First-principles data

compound  system  functional  remark  log10 of the backward rate constant in s⁻¹ (300 °C, per site at unit coverages)
reaction Ru(dmbd)(CO)3* + O* → Ru(dmbd)(CO)2* + CO2* on Ru(0001)  dmbd: 2,3-dimethylbutadiene  harmonic transition-state theory on RPBE//rev-vdW-DF2  only an estimate, as no saddle converged  4.2
Al(CH₃)₂(a) + MoOF₄(a) → Al(CH₃)₂F(a) + MoOF₃(a) on a Mo(110) surface  -  harmonic transition-state theory on RPBE//rev-vdW-DF2  a pose with a barely broken bond is lower; only an estimate, as no saddle converged  -0.5
dissociation of adsorbed SiHCH₃ into SiCH₃* and H* on Si-terminated t-MoSi₂(112) (tetragonal)  -  harmonic transition-state theory on rev-vdW-DF2  this method missed its lab check on barriers; the surface itself rearranges  5.4
reaction Ti(N(CH3)2)(Cp)* → Ti(N(CH3)2)* + (Cp)* on Si-terminated C54-TiSi2(111)  -  harmonic transition-state theory on r2SCAN+rVV10//rev-vdW-DF2  the same calculation in rev-vdW-DF2 missed its lab check on barriers; the surface itself rearranges; no saddle, and the path may rise further  4.0
step in which adsorbed CH₃OH and adsorbed F react to give adsorbed CH₃O and adsorbed HF on Rh(111)  -  harmonic transition-state theory on optB88-vdW//rev-vdW-DF2  the same calculation in rev-vdW-DF2 missed its lab check on barriers  11.5
the reaction Mo(NH3)F2* → MoF2* + NH3* on Mo/N-terminated β-Mo2N(001)  -  harmonic transition-state theory on optB88-vdW//rev-vdW-DF2  the same calculation in rev-vdW-DF2 missed its lab check on barriers; the program warned about an electronic state  6.2
reaction Al(acac)Cl2* → AlCl2* + acac* on Al-terminated θ-CuAl2(001)  acac: acetylacetonate  harmonic transition-state theory on rev-vdW-DF2  this method missed its lab check on barriers; the surface itself rearranges; DFT didn't follow the whole path  7.0
Co(tmeda)Cl₂ + AlI₂ → Co(tmeda)Cl + AlClI₂ with each species adsorbed on Al/Co-terminated CoAl(110)  tmeda: tetramethylethylenediamine  harmonic transition-state theory on r2SCAN+rVV10//rev-vdW-DF2  the same calculation in rev-vdW-DF2 missed its lab check on barriers; an adsorbate has partly split; the energy of spin polarization is rev-vdW-DF2's; may be too high, as its change with spin is borrowed; the barrier may be far too high, as the path may not begin at the reactant's lowest pose; the slab's lower magnetic state isn't used; further bonds break past the saddle  -6.9